Computed values

With DFT-r2SCAN, we obtain for a neutral Al vacancy (site 6 of 8) in Al8As7Sb (space group Cm) (32-atom cell) a theoretical largest eigenvalue gap in the neighborhood of the Fermi level of 1.252 eV and a theoretical highest occupied to lowest unoccupied eigenvalue gap of 0.000 eV.
Calculations on V8CdIr7 (space group Fmmm) (close pair) with SevenNet-0 (machine-learned potential) yield an energy change ΔE on forming the pair from isolated defects of -0.292 eV.
Calculations on Hf5Te4Se4 (space group C2/m) with OFR2 (remark: doubtful: it includes the strain energy of another functional's geometry) yield a heat of formation of -1.11 eV/atom.
Calculations on Ni substituting for Rh in La7Rh3 (space group P63mc) (1 in 12) with PET-OMat-S (machine-learned potential) yield a ΔE_sub of 1.01 eV.
With HSE12, we obtain for the CuIn2AsS2(100) surface (space group I-4m2) (d_slab = 8.1 Å) a theoretical smallest direct gap of 0.906 eV.
With DFT-r2SCAN, we obtain for a (110) film of GdAl (about 8 Å thick, with In for the outermost Al) a WF of 3.81 eV.
With DFT-PBEsol, we obtain for CoNi2 (space group C2/c) a softest optical mode frequency at q = 0 (negative if unstable) of 145.6 1/cm.
Calculations on CsKIn2F6 (space group R3) with DFT-PBEsol yield an effective mass of electrons of 0.67 m0.